First-principles data

According to r2SCAN+rVV10, H0.35C0.27B0.2N0.18 glass (density 2.820 g/cm³) (remark: a learned potential made the glass; the glass is under strong stress; this method failed its lab check; its conductivities tend to be low) has a κAF(300 K) of 1.80 W/(m·K) and a thermal diffusivity α at 300 K of 0.784 mm²/s.

At the r2SCAN+rVV10 level, Zr0.81Ti0.19O2 glass (remark: a learned potential made the glass) shows a harmonic specific heat at 500 K of 0.580 J/g·K and a harmonic specific heat at 600 K of 0.600 J/g·K.

According to r²SCAN, glassy Mg0.7Zn0.3 (remark: a learned potential made the glass; some cells are partly ordered; not converged) has a thermoelectric power (TEP) at 300 K of -0.3 uV/K.

According to r2SCAN+rVV10, C0.63B0.32H0.05 glass (density 2.732 g/cm³) (remark: a learned potential made the glass; the glass is under strong stress) has a Cahill-Watson-Pohl minimum thermal conductivity at T = 300 K of 1.9 W/(m·K), a Cahill minimum lattice thermal conductivity κ_min at high temperature of 4.6 W/(m·K), a longitudinal acoustic velocity of 13.7 km/s and a transverse sound velocity vt of 7.98 km/s.